Calculated properties

Sr4PdAg3 (Pmm2)
functional: DFT (r2SCAN)
width of hyperbolic range: 0.00 eV
mean interband ε2 from 800 to 2500 nm: 20

CaGeBi (Cmcm)
functional: r²SCAN+rVV10
width of hyperbolic range: 0.00 eV
mean interband ε2 from 800 to 2500 nm: 43

Sc2PtGa8 (P4/mmm)
functional: DFT (r2SCAN)
width of hyperbolic range: 0.00 eV
mean interband ε2 from 800 to 2500 nm: 37

Mg8Al (I4/mmm)
functional: DFT (r2SCAN)
width of hyperbolic range: 0.00 eV
mean interband ε2 from 800 to 2500 nm: 64